Crystal; Symmetry; System; Functional; Remark; Result
AuPdPt2Ba6; R3, no. 146; Mn incorporated on the Pt sublattice (MnPt) (site 1 of 2), 1 of 6 replaced; r2SCAN+rVV10; -; substitution energy 2.9 eV
sinoite (Si2N2O); -; Rh incorporated on the Si sublattice (RhSi), 1 of 12 replaced; DFT (r2SCAN); -; "total spin magnetic moment of the cell 1 Bohr magnetons; maximum local spin moment 0.544 Bohr magnetons"
In3GaP2Sb2; P3m1; Sn substituting for In (next to 3 P and 1 Sb), 16.7% Sn; hybrid DFT (HSE06); doubtful: the moment doesn't fit the electron count, so bands are partly filled on this k-mesh; "theoretical highest occupied to lowest unoccupied eigenvalue gap 0.000 eV; total spin magnetic moment of the cell 0.778 Bohr magnetons; maximum local spin moment 0.179 Bohr magnetons"
Ba2LaTaO6; R-3; Na substituting for Ta, 1 in 4; r2SCAN+rVV10; doubtful: it includes the strain energy of another functional's geometry; substitution energy 14.0 eV
Sc8As3SeS4; R-3m, no. 166; Te incorporated on the S sublattice (TeS) (site 1 of 2), 1 of 8 replaced; DFT-LDA; -; mean density of states in a window of roughly ±0.4 eV centred on E_F 0.465 states/eV per atom
Cd2HgTe3; Pmn21; (100) surface, 9.2 Å film; DFT (r2SCAN); -; theoretical bandgap energy 1.5 eV
ferroelectric RbH2PO4; -; N incorporated on the O sublattice (NO) (next to 1 H and 1 P), 1 of 16 replaced; WC; -; "total spin magnetic moment of the cell 1 Bohr magnetons; maximum local spin moment 0.289 Bohr magnetons"
ZnIr3(11-20) surface; P-6m2, no. 187; d_slab = 8.2 Å; DFT-LDA; doubtful: it includes the strain energy of another functional's geometry; surface energy per unit area 3.4 J/m^2
Al5GaAs4Sb2; P2, no. 3; Mg incorporated on the Al sublattice (MgAl) (site 1 of 3), 1 of 10 replaced; DFT (r2SCAN); -; "length of lattice vector a 5.830 Å; b-axis lattice constant 5.869 Å; unit cell dimension c 9.271 Å; average distance from the impurity site to the 4 nearest atoms 2.639 Å; relative change in volume per atom 1.090 %"
Co4AgSe8; I-4m2; neutral Ag-on-Co antisite, 26-atom cell, from the pure elements; DFT (PBEsol); -; E_f 1.6 eV
Ni3Ba; P63/mmc, no. 194; -; DFT (r2SCAN); -; cell volume per atom 19 Å³/atom
rock-salt PbPo(001) surface; -; d_slab = 13.1 Å; rVV10; doubtful: it includes the strain energy of another functional's geometry; surface energy per unit area 0.3 J/m^2
CaCr2B6; Immm; Co substituting for Cr, 1 in 6; DFT (PBEsol); doubtful: the average over energy may be far from the value at the Fermi level itself, and can even change the other way; mean density of states in a window of roughly ±0.4 eV centred on E_F 0.427 states/eV per atom
CoMoNb2; P4/mmm, no. 123; -; DFT (PBEsol); -; "mean density of states in a window of roughly ±0.2 eV centred on E_F 0.928 states/eV per atom; mean Fermi velocity ⟨v_F⟩ 3.044 10⁵ m/s; maximum local spin moment 0.000 Bohr magnetons"
Al2Au3; Pnma, no. 62; In incorporated on the Au sublattice (InAu) (next to 6 Al and 4 Au), 1 of 24 replaced; hybrid DFT (HSE06); -; mean density of states in a window of roughly ±0.4 eV centred on E_F 0.178 states/eV per atom
Pt2ScLaGe2; P-3m1, no. 164; -; DFT (PBEsol); -; "length of lattice vector a 4.363 Å; unit cell dimension c 7.046 Å; D_calc 10.28 g cm⁻³; mean nearest-neighbour distance 2.698 Å; min. internuclear distance 2.522 Å"
CaYAgCu; F-43m; neutral Ca-on-Y antisite, 32-atom cell; HSE12; -; mean density of states in a window of roughly ±0.4 eV centred on E_F 0.564 states/eV per atom
SnCu2Cl6; -; Pd incorporated on the Cu sublattice (PdCu) in a sheet, 1 of 8 replaced; hybrid DFT (HSE06); -; "theoretical highest occupied to lowest unoccupied eigenvalue gap 1.639 eV; total spin magnetic moment of the cell 1 Bohr magnetons; maximum local spin moment 0.843 Bohr magnetons"
CsRbTlSb; Imm2; (100) surface, 4.6 Å film; DFT (PBEsol); -; CBM depth below vacuum 1.3 eV
CdK2GeS4; I-42m, no. 121; -; hybrid DFT (HSE06); -; theoretical bandgap energy 3.8 eV
YSr4Te5; I4/m, no. 87; neutral antisite Y on the Te sublattice (YTe) (next to 4 Sr and 2 Y), 30-atom supercell, referenced to the pure elements; WC; doubtful: it includes the strain energy of another functional's geometry; E_f 7.0 eV
Ga4Cu2YCa(110) surface; Amm2, no. 38; d_slab = 8.9 Å; DFT (r2SCAN); -; E_vac − E_F 3.3 eV
Nb3HfC2N2; Cm, no. 8; neutral antisite C on the N sublattice (CN) (next to 2 Hf and 4 Nb), 32-atom supercell, referenced to the pure elements; DFT (r2SCAN); -; E_f 1.6 eV
Al2SiO5; Cmcm, no. 63; -; mBJ; doubtful; reciprocal of the direction-averaged inverse hole effective mass 2.529 m0